First-principles data

Q: What does PBEsol give for BSiPN$_4$ (R3) (biaxially strained by +4.5% in the (10$\bar{1}$0) plane, cell otherwise fixed)?
A: The lowest Γ-point phonon frequency excluding acoustic modes (imaginary reported as negative) is 252.3 cm⁻¹, the ⟨ε$_∞$⟩ is 3.933 and the n$_{avg}$ (long-wavelength limit, mean over directions) is 1.983.

Task: estimate the HSE06 result for AuNiZr$_2$ (P4mm) (remark: doubtful: it includes the strain energy of another functional's geometry).
Answer: enthalpy of formation -0.40 eV per atom

Task: estimate the PBEsol result for PbThRb$_2$SeS$_3$ (Pm).
Answer: static k value 17.1

Q: What does HSE06 give for C49 HfSi$_2$ (P = 8 GPa)?
A: The lowest Γ-point phonon frequency excluding acoustic modes (imaginary reported as negative) is 125.5 cm⁻¹.

Task: estimate the HSE06 result for HgCd$_3$S$_2$Te$_2$ (P3m1).
Answer: computed lowest direct bandgap 0.522 eV

Q: What does r2SCAN+D3(BJ) give for ScFBrI (R3m)?
A: The enthalpy of formation is -2.58 eV per atom.

Q: What does PET-OMAD-S (machine-learned potential) give for MgSnPSb (I212121)?
A: The volume is 29.0 A^3/atom.

Q: What does HSE06 give for MoPt2-type Pt$_2$V (biaxially strained by -2.25% in the (010) plane, cell otherwise fixed)?
A: The DOS near E$_F$ (about ±0.2 eV) is 0.448 states/eV per atom, the Fermi-surface average of v$_F$ is 7.057 10⁵ m/s, the strain energy is 29.07 meV atom⁻¹ and the mean biaxial stress (tension positive) is -15.63 GPa.

Q: What does PBE0 give for Th$_2$NAsO (P3m1) (+0.5% isotropic strain within the (0001) plane)?
A: The computed band gap is 2.24 eV.

Task: estimate the r2SCAN+D3(BJ) result for RuO$_4$ (C2/c) (P = 3 GPa) (remark: without LO-TO splitting).
Answer: maximum zone-center phonon frequency (no LO-TO splitting) 997 cm⁻¹

Q: What does LDA give for NiPtH6 (#148) (remark: doubtful: it includes the strain energy of another functional's geometry)?
A: The enthalpy of formation is -0.03 eV per atom.

In the lab, CaO (cubic, Fm-3m) shows a formation enthalpy of -634.9 kJ/mol (298 K).
Q: What does HSE06 give for CaO (Cmcm) (remark: doubtful: it includes the strain energy of another functional's geometry)?
A: The enthalpy of formation is -2.95 eV per atom.

Task: estimate the LDA result for ZnN (F$\bar{4}$3m) (remark: without LO-TO splitting).
Answer: maximum zone-center phonon frequency (no LO-TO splitting) 444 cm⁻¹

Task: estimate the HSE06 result for TaWNb$_2$C$_4$ (Cm).
Answer: volume 11.1 A^3/atom

Task: estimate the HSE06 result for Zn$_3$Mg$_3$S$_5$Se (P3m1).
Answer: computed band gap 3.04 eV

Q: What does LDA give for AlBN$_2$ (P$\bar{4}$m2)?
A: The volume is 7.9 A^3/atom.